First-principles data

bare (-111) surface of monoclinic HfO2, Cl atom (bonded to Hf of the surface) of reacted HCl (split into Cl (on Hf) and H (on O)), surface concentration Γ = 0.76 nm⁻² by HSE06 ΔSCF on r2SCAN+rVV10 geometries (remark: not checked against measurements; other products may be lower) => ΔBE(Cl 2p3/2) vs. Cl bonded to H in HCl(g) -3.99 eV
Ti3SiC2 (P63/mmc) by r2SCAN => unit-cell edge length a 3.0669 angstrom, lattice parameter c 17.6801 angstrom; vs observed: a = 3.06, c = 17.67 Å (MAX phase)
unpassivated, adsorbate-free Ge(001) surface, 2×1, reaction N (adatom) + Ge (top layer) → N (top layer) + Ge (adatom) (incorporation of an adatom), 2.56 nm² slab cell by r2SCAN+rVV10 => ⟨r⟩ of the N–host bonds with N in the adatom position 1.77 angstrom
β-Si3N4 (P63/m), vacancy of N next to a vacancy of Si, charge -3, on the N site with 3 Si at 1.73 Å, atom: Si with 3 N at 1.77 to 1.80 Å, 1.5 Å from the defect by r2SCAN (remark: the vacancy's electrons may be shared out unevenly) => net Bader charge on Si in the ground state 2.27 e, Bader charge difference Δq of Si (defective minus pristine crystal) -0.81 e
barium titanium oxide BaTiO3 (P4mm), tetragonal perovskite structure, in tension along [001], other stresses relaxed by r2SCAN (remark: in r2SCAN the structure is unstable, or nearly so, even before it's strained; the structure may change to another form before the highest stress) => true tensile stress at 27.5% strain 5.71 GPa, true tensile stress at 30% strain 6.58 GPa, true tensile stress at 32.5% strain 7.79 GPa, true tensile stress at 35% strain 9.04 GPa, true tensile stress at 37.5% strain 10.4 GPa, true tensile stress at 40% strain 11.9 GPa
gas-phase reaction Ti(tBu)Cl3 → TiHCl3 + Me2C=CH2 by ωB97M-V//PBE0-D3(BJ) (remark: not checked against measurements) => ΔH‡_298K for a single step 136.9 kJ/mol, GTS − G_reactants at 298 K and 1 bar, single step 138 kJ/mol, GTS − G_reactants at 500 K and 1 bar, single step 138 kJ/mol, GTS − G_reactants at 700 K and 1 bar, single step 138 kJ/mol
missing gallium atom with added H near the interface of amorphous HfO2 on amorphous InGa3Zn2O8, a-InGa3Zn2O8 side of interface 1, d = 3.0 Å by HSE06 (remark: one site in one model; a metastable level; the glass itself may hold the carrier; the passivant doesn't stay bonded at the defect; includes a wider rearrangement of the stack; its depth differs with its charge; this method missed its lab check) => thermodynamic charge-state transition energy (+1/0) measured from the valence band top of amorphous InGa3Zn2O8 2.21 eV
CuAl2 intermetallic (I4/mcm), single Al self-diffusion hop by the vacancy mechanism, 2.85 Å hop along (0.18, 0.18, -0.5) in fractional coordinates by RPBE (remark: not checked against measurements) => forward hop barrier 0.52 eV
RuAl intermetallic (Pm-3m), ruthenium vacancy (VRu) by LAK + defect scattering theory (remark: not checked against measurements) => residual resistivity increase per at.% of defects, dilute limit 6.24 μΩ cm per at.%
the gas-phase dissociative ionization e⁻ + SiMe2(NC4H8) → SiMe2⁺ + NC4H8 + 2 e⁻, ligand: pyrrolidino by CCSD(T)//ωB97X-D3(BJ) (remark: not checked against measurements) => thermochemical threshold at 0 K 10.74 eV
interstitial H in a non-crystalline In-Ga-Zn mixed oxide (In:Ga:Zn = 3:2:1 by moles of metal), q = +1, H attached to an O that binds Zn at 2.08 Å, In at 2.15 Å and In at 2.32 Å, with the second-nearest O 1.68 Å from H by r2SCAN (remark: a learned potential made the glass; this method's wavenumbers just missed their lab check) => harmonic wavenumber of the O–H stretching mode 3074 1/cm, d(O–H) 0.999 angstrom, H Bader charge 0.62 e
bare Ru(0001) surface, reaction Hf(NMe2)4 → Hf(NMe2)3* + NMe2* (Hf(NMe2)4 = tetrakis(dimethylamido)hafnium) at a full inhibitor layer of 3-hexyne (bound by hexyne → C6H9* + ½ H2; 3.2 per nm²), less one molecule per cell,, 1.57 nm² periodic slab, gas held at 10 Pa by transition-state theory on rev-vdW-DF2//r2SCAN+rVV10 (remark: not checked against measurements; from a constrained structure, not a true saddle; with estimated vibrations) => log10 of the surface reaction rate constant relative to the adsorbed state, k in s⁻¹, T = 250 °C -11.5
hydroxylated m-ZrO2(-111) slab carrying 4.5 bridging OH per nm², reaction O-H* + MoOF4 → O-MoOF3* + HF, 1.33 nm² periodic slab, gas held at 10 Pa by transition-state theory on optB88-vdW//r2SCAN+rVV10 (remark: r2SCAN+rVV10 missed its lab check on sticking probabilities; a lower path may exist) => log10 of the back-reaction rate constant in s⁻¹ at 250 °C 3.9, log10 of the reactive uptake coefficient at 250 °C 0.0
Mo(110) slab with a p(2×1) array of O adatoms in threefold-coordinated hollows (½ monolayer), C atom (bonded to 3 H and C; 2.5 Å above the adsorbate-free surface's top heavy atom) of intact adsorbed acetylacetone (enol), surface concentration Γ = 0.89 nm⁻² by PBEsol ΔSCF on r2SCAN+rVV10 geometries (remark: its lab check passed, but had no case like this; at best metastable, as a reacted form is lower) => EB(C 1s) (EF = 0, calibrated to one experimental line) 284.89 eV
a shorted capacitor of wurtzite AlN (0001) between Zr(0001) electrodes, 8 cation planes thick, hcp Zr strained to fit the film, single domain by PBEsol on r2SCAN+rVV10 geometries (remark: the same calculation in HSE06 missed its lab check; an electrode reconstructed; an interface reacted) => electron barrier height for polarization directed away from the interface 1.78 eV, electron barrier height for polarization directed toward the interface 2.23 eV, p-type SBH (polarization away from the interface) 2.45 eV, p-type Schottky barrier with polarisation pointing towards the interface 2.00 eV
an O vacancy in amorphous In-Ga-Zn oxide (In:Ga:Zn = 5:1:3), 168-atom sample no. 1, Fermi level at the conduction band minimum, against ½O2 by r2SCAN (remark: a learned potential made the glass; not checked against measurements; a lower path may be missing) => ΔEf(min) + ΔEm(long-range) for charge state +2 2.65 eV
amorphous InGaZnO4, O atom (bonded to 1 In, 1 Ga and 1 Zn; 3.94 Å from the defect) at interstitial H (charge -1; as a hydroxyl; nearest metals Zn at 2.6 Å, Zn at 2.7 Å, In at 2.7 Å, In at 2.9 Å and Zn at 3.4 Å) by r2SCAN (remark: not checked against measurements; a learned potential made the glass; it may ionize in a larger cell; metals trap two of the electrons, and in HSE06 such forms are almost never as stable as charge +1; without the cell's charged background, about 0.2 eV higher per unit of positive charge; with the core hole its sign may differ) => O 1s binding energy shift in the initial-state approximation, relative to the O mean in the pristine film -0.82 eV, O 1s binding energy shift without final-state effects, relative to the same atom in the absence of the defect -0.08 eV
gas-phase dissociation HfCp(OMe)3 → Hf(OMe)3 + Cp by B2GP-PLYP-D3(BJ)//ωB97X-D3(BJ) (remark: not checked against measurements) => bond dissociation energy at 0 K 4.29 eV
the gas-phase reaction InCl2(NiPr2) → InCl2(NHiPr) + propene by r2SCAN-D4//PBE0-D3(BJ) (remark: not checked against measurements) => 298 K reaction enthalpy 70.7 kJ/mol
TiO2 (anatase, 8 f.u.) with Al on 2 of the Ti sites and Cl on 2 of the O sites, most stable of the configurations tested, unstressed P-1 structure, axes as in ideal anatase with a ≤ b, single-domain constant-strain values at 0 K by LDA (remark: the same calculation in r2SCAN+rVV10 missed its lab check) => average static permittivity ⟨εs⟩ 20.4, static k-value in the a direction 21.0, b-axis static k value 26.5, static k value in the c direction 13.8
gas-phase electron–GaClI2 collision process yielding the GaI2⁺ fragment ion, a neutral Cl atom and 2 free electrons by B2GP-PLYP-D3(BJ)//ωB97X-D3(BJ) (remark: not checked against measurements) => thermochemical threshold at 0 K 11.26 eV
LuNiGa2 (Cmcm), r2SCAN structure, axes a < c < b by PBEsol => specific Sharvin conductance, (001) plane 0.347 ×10¹⁵ S/m², specific Sharvin conductance, (100) plane 0.559 ×10¹⁵ S/m², specific Sharvin conductance, (010) plane 0.375 ×10¹⁵ S/m², specific Sharvin conductance, (110) plane 0.540 ×10¹⁵ S/m², specific Sharvin conductance, (101) plane 0.520 ×10¹⁵ S/m², specific Sharvin conductance, (011) plane 0.400 ×10¹⁵ S/m²
the aqueous cleavage of the Si-N bond of Si(NHSiH3)2(NH2)-NHSiH3 (a cluster model of silicon nitride) by HF2⁻, 3 further explicit waters, etchant at 1 mol/L, associative path by ωB97M-V/SMD//B3LYP-D4 (remark: this method missed its lab check; probably overstates the barrier, as another protonated group would leave first; ωB97M-V's Si-N barriers are far below those from measured etch rates) => Gibbs free energy barrier at 25 °C (largest rise from the reactants or any preceding minimum) 79.8 kJ/mol, log10 of the Eyring rate constant per bond (s⁻¹) at 25 °C and 1 M etchant -1.2, log_10 of the per-bond second-order Eyring rate constant (M⁻¹ s⁻¹) at 25 °C in the dilute limit 4.8
AuAl2 intermetallic (Fm-3m), bound H–vacancy pair, with the vacancy on the Al site,, 1 Au and 1 Al around the hydrogen atom by r2SCAN => H Bader charge -0.33 e, H Bader volume 7.1 Å3
bare Mo(110) versus hydroxylated monoclinic ZrO2(-111), with 4.5 bridging OH per nm², initial uptake of MoO2Cl2 after the inhibitor ethanol (100 Pa; a layer with a one-molecule gap in each cell wherever it stays), precursor at 10 Pa by transition-state theory on r2SCAN+rVV10 (no better than guessing on published processes) (remark: this method missed its lab check on sticking probabilities; first steps on ideal surfaces, not a film's selectivity; this approach missed its lab check on selectivity; uptake on Mo(110) is rough) => log10(R_Mo(110)/R_ZrO2) for uptake at 250 °C 0.0
Si(111), with one H on each top Si atom, etch step (*Si)2SiF2 + HF(g) → (*Si)SiF3 + *SiH (HF breaking the Si-Si back bond; once the site has reacted with 1 HF), 1.15 nm² cell by ωB97M-V//r2SCAN+rVV10 with a CCSD(T) cluster correction (remark: r2SCAN+rVV10 missed its lab check on barriers) => Ea from the adsorbed state 1.62 eV, energy of the transition state relative to the isolated reactants 1.38 eV, activation energy of the reverse reaction 2.65 eV
titanium indium carbide Ti2InC (P6_3/mmc), single-crystalline, specularity parameter p = 0, average over crystal orientations by PBEsol + a Boltzmann size-effect model (remark: not checked against measurements; its bulk resistivity comes from a calculation that missed its lab check) => ρ_film (5 nm, 295 K) 53.6 uOhm cm, ρ_film (10 nm, 295 K) 37.1 uOhm cm, ρ_film (20 nm, 295 K) 28.0 uOhm cm, ρ_film (50 nm, 295 K) 22.3 uOhm cm
strontium-doped Hf0.25Zr0.75O2 in the polar Pca2_1 phase, Sr on 3.12% of cation sites with compensating V_O on 1.56% of O sites, zero external stress, random alloy modelled by one Zr24Hf7SrO63 SQS by r2SCAN+rVV10 => average transverse effective charge Z*T of Sr 2.65 e, average transverse effective charge Z*T of Zr 5.32 e, average transverse effective charge Z*T of Hf 5.28 e, average transverse effective charge Z*T of O -2.65 e
the third transition state in the aqueous cleavage of the Si-O bond of Si(OH)3-OAl(OH)3⁻ (a cluster model of a silicate of Al) by HF with H3O⁺, 3 further explicit waters, etchant at 1 mol/L, its parts already together, associative path; at this point: H transfer by ωB97M-V/SMD//B3LYP-D4 => Wiberg bond order (WBO) of the silicon–oxygen bond to the leaving group 0.64, partial charge on the central Si from IAO population analysis 1.92 e, partial charge on the leaving oxygen from intrinsic atomic orbital analysis -0.97 e
C2H5* → CH3* + CH2* on W(110) by r2SCAN+rVV10//rev-vdW-DF2 (remark: not checked against measurements) => surface reaction energy ΔE, each adsorbate in its own cell -0.73 eV
isolated V atom on a suspended pristine 1T-ZrS2 monolayer by r2SCAN+rVV10 (remark: this method missed its lab check; may not be converged) => depth of the deepest binding site below the free-atom energy (positive if bound) 3.76 eV, penetration transition-state energy vs. free atom -1.18 eV, E_f at the lowest-energy site (μ_V = bulk V) 1.15 eV, ΔETS for passing through the sheet (ref. bulk V) 3.73 eV
pristine TiN(100), O atom (bonded to H and C, and to Ti of the surface) of intact adsorbed MeOH, surface concentration Γ = 0.86 nm⁻² by r2SCAN+rVV10 => d_O-H 0.97 angstrom, d_O-C 1.43 angstrom, O–Ti bond length to the surface 2.25 angstrom, height above the topmost non-hydrogen atom of the adsorbate-free surface 2.2 angstrom